Calculated properties

HSE06 at r2SCAN's lattice gives a complex of a chlorine-on-sulfur substitution and an interstitial hydrogen atom (Cl_S–H_i) in cubic ZnS (charge 0, C2v symmetry, local vibrational mode: the 2nd highest of 4, a bend or wag of H across its bonds to Zn and Zn) an ω_harm (64-site cell, 1 k-point) of 866 cm^-1.
rev-vdW-DF2 gives the band of the bend of CH bonded to two C and Hf (mixed with the C-C stretch of CH bonded to two C and Hf; the 3rd highest in wavenumber of 5 such; 2 modes per cell) at the reacting site after the step O-Hf(C5H5)(NMe2)(OH)* + H2O → O-Hf(C5H5)(OH)2* + HNMe2 (earlier: HfCp(NMe2)3 binds at O-H and loses NMe2 as HNMe2, then H2O replaces the grafted group's NMe2 with OH, releasing HNMe2) on hydroxylated (101) face of α-cristobalite SiO2 with 4.9 OH nm⁻² present as single silanols (cell area 1.6 nm²) (remark: such values missed their lab check in r2SCAN+rVV10; the product may have lower forms) a mean harmonic wavenumber weighted by IR intensity of 1005 cm^-1.
DFT (r2SCAN) predicts that a complex of aluminum at a substitutional site and boron at a substitutional site (AlC–BC) in diamond (C) (charge +1, nearly C3v symmetry, local vibrational mode: the highest of 2) has a harmonic vibrational wavenumber of 1374 cm^-1 and a harmonic LVM frequency for ¹⁰B instead of ¹¹B at the defect B site of 1395 cm^-1.
r2SCAN+rVV10 predicts that the band of the symmetric Si-C stretch of CH3 bonded to Si (mixed with the Al-N stretch of NH bonded to Al and Si; Si-N stretch of NH bonded to Al and Si; the lower in wavenumber of 2 such; one mode per cell) at the reacting site after the step N-H* + SiMe3(NMe2) → N-SiMe3* + HNMe2 on AlN(10-10) fully covered with Al–NH2 and N–H groups (one adsorbate per top-layer Al or N) (cell area 0.9 nm²) (remark: the product may have lower forms; less sure, as it couples to atoms that were held) has an ω_harm of 555 cm^-1.